{"formula": "β-Mg₃As₂", "sg": "P-3m1", "expt.": "Mg3As2 (cubic, Ia-3): formation enthalpy = -421 kJ/mol", "xc": "DFT (PBE)", "formation energy [eV/atom]": -0.61}
{"formula": "Pd₃CoSe₂Te₂", "sg": "P3m1", "xc": "DFT (PBE)", "volume [Å³/atom]": 19.4}
{"formula": "MgCuO₂", "sg": "P-6m2", "case": "ordered P3m1 structure with 50% unlike-atom pairs", "xc": "DFT (PBEsol)", "volume [Å³/atom]": 10.8}
{"formula": "ordered Sn₀.₅Ge₀.₅Te", "sg": "R-3m", "xc": "HSE06@PBE", "calculated band gap [eV]": 0.48}
{"formula": "Sn₃GeSi₂N₈", "sg": "C2", "case": "uniaxially strained by -0.8% along [010]", "xc": "WC", "electron effective mass [m_e]": 0.19}
{"formula": "Li4SrSe2I2", "sg": "P4/mmm", "case": "-2% uniaxial strain along [110]", "xc": "DFT (PBE)", "hole mass (harmonic mean over directions) [m_e]": 0.695}
{"formula": "ordered Hf₀.₆₂₅Zr₀.₃₇₅N", "sg": "Cm", "case": "uniaxially strained by -2% along [010]", "xc": "DFT (PBEsol)", "volume [Å³/atom]": 11.4}
{"formula": "Pb₂HfTiO₆", "sg": "R3m", "xc": "DFT (PBEsol)", "hole mass (harmonic mean over directions) [m_e]": 0.611, "energy relative to the Pmm2 structure [meV/atom]": -0.04}
{"formula": "BiNbO4", "sg": "Cmmm", "xc": "r2SCAN meta-GGA", "electron effective mass [m_e]": 0.55}
{"formula": "CsMn₂B₂", "sg": "I4/mmm", "xc": "MACE-MPA-0 (machine-learned potential)", "shear modulus (Hill average) [GPa]": 26.01, "Young's modulus (Hill average) [GPa]": 63.97, "elastic constant C11 [GPa]": 118.3, "elastic constant C12 [GPa]": 0.17, "elastic constant C13 [GPa]": 9.49, "elastic constant C33 [GPa]": 82.89}
{"formula": "Pd", "sg": "Im-3m", "xc": "AM05", "remark": "doubtful: the cell is unstable against strain in DFT", "elastic constant C11 [GPa]": 179.4, "elastic constant C12 [GPa]": 211.6, "elastic constant C44 [GPa]": 125.7}
{"formula": "PdGeO2", "sg": "R-3m", "case": "-1.2% biaxial strain in the (0001) plane", "xc": "MACE-MPA-0 (machine-learned potential)", "energy relative to the unstrained cell [meV/atom]": 1.696, "mean in-plane stress, positive in tension [GPa]": -1.842}
{"formula": "Cd₂HgSTe₂", "sg": "Imm2", "case": "uniaxially strained by +0.8% along [001]", "xc": "r2SCAN meta-GGA", "calculated band gap [eV]": 0.45}
{"formula": "HfSiC₂", "sg": "R3m", "case": "under +2.25% shear between [11-20] and [1-100]", "xc": "HSE06@PBE", "remark": "doubtful: the k-points may have missed a band edge, or a crossing of bands", "calculated band gap [eV]": 1.99}
{"formula": "ordered CdS₀.₅Se₀.₅", "sg": "I2₁2₁2₁", "case": "(001)-plane biaxial strain: +2%", "xc": "Stillinger-Weber (force field)", "energy relative to the unstrained cell [meV/atom]": 6.577, "mean in-plane stress, positive in tension [GPa]": 1.968}
{"formula": "B-Nb2O5", "sg": "C2/c", "case": "-1.5% uniaxial strain along [100], other dimensions held", "expt.": "Nb2O5 (α): electron mass = 4 m_e (oxygen-deficient, n-type, Seebeck effect)", "xc": "DFT (PBE)", "electron effective mass [m_e]": 1.21}
{"formula": "Li₃NbTe₃S", "sg": "R3m", "xc": "DFT (PBEsol)", "formation energy [eV/atom]": -0.74}
{"formula": "CoZn", "sg": "P-6m2", "xc": "optB86b-vdW", "volume [Å³/atom]": 11.9}
{"formula": "Sb2Ga2PAs3", "sg": "Pm", "xc": "HSE06@PBE", "calculated smallest direct gap [eV]": 1.341}
{"formula": "BaPbZr₂O₆", "sg": "Pmm2", "case": "+3% (001) biaxial strain, out-of-plane dimension fixed", "xc": "HSE06@PBE", "calculated band gap [eV]": 4.64}
{"formula": "ordered Sn₀.₂₅Si₀.₇₅C", "sg": "P-43m", "case": "+1% (111) biaxial strain, out-of-plane dimension fixed", "xc": "MACE-MPA-0 (machine-learned potential)", "energy relative to the unstrained cell [meV/atom]": 3.254, "mean in-plane stress, positive in tension [GPa]": 4.345}
{"formula": "ordered Cd₀.₅Zn₀.₅Se", "sg": "P3m1", "case": "4 GPa", "xc": "DFT (PBEsol)", "change in volume [%]": -6.011}
{"formula": "V₄FeS₈", "sg": "F-43m", "xc": "WC", "magnetic moment [μB/atom]": 0.77}
{"formula": "LuNbS₄", "sg": "I-4m2", "xc": "PW91", "calculated band gap [eV]": 0.00}
{"formula": "bcc Ag", "xc": "r2SCAN meta-GGA", "density of states within about 0.2 eV of the Fermi level [states/eV per atom]": 0.270, "mean Fermi velocity [10⁵ m/s]": 14.45, "elastic constant C11 [GPa]": 94.90, "elastic constant C12 [GPa]": 104.1, "elastic constant C44 [GPa]": 56.20}
{"formula": "ordered Ba₀.₅Ca₀.₅Si₂", "sg": "P2/m", "xc": "optB88-vdW", "density of states within about 0.2 eV of the Fermi level [states/eV per atom]": 0.178}
{"formula": "KFeZrF₇", "sg": "Cmcm", "xc": "PBE+U", "formation energy [eV/atom]": -3.50}
{"formula": "PtInTl", "sg": "F-43m", "xc": "PET-OMAD-S (machine-learned potential)", "bulk modulus [GPa]": 88}
{"formula": "CaCoTlIn3", "sg": "Pmma", "xc": "DFT (PBE)", "formation energy [eV/atom]": -0.11}
{"formula": "MnVAsSb", "sg": "P3m1", "xc": "DFT (PBEsol)", "lattice constant a [Å]": 3.634, "lattice constant c [Å]": 5.949, "density [g/cm³]": 7.383, "mean distance to the nearest neighbour [Å]": 2.517}
{"formula": "cubic SrZrO3", "sg": "Pm-3m", "expt.": "SrZrO3 (Pnma): Poisson's ratio = 0.25; SrZrO3 (perovskite, Pnma): Young's modulus = 170 GPa", "xc": "DFT (PBEsol)", "shear modulus (Hill average) [GPa]": 94.48, "Young's modulus (Hill average) [GPa]": 238.0, "energy relative to the Pnma structure [meV/atom]": 57.58, "Poisson's ratio (Hill average)": 0.259, "longitudinal speed of sound in a polycrystal [km/s]": 7.375}
{"formula": "HfTiTa₂Nb₂C₆", "sg": "P3m1", "case": "uniaxially strained by +1.2% along [0001]", "xc": "DFT-LDA", "volume [Å³/atom]": 10.9}